Calculated properties

1. AlYSi [P-6m2, no. 187], compare: structure: BEEF-vdW against the same structure energy in BEEF-vdW above the lower structure in its try's report 28 meV per atom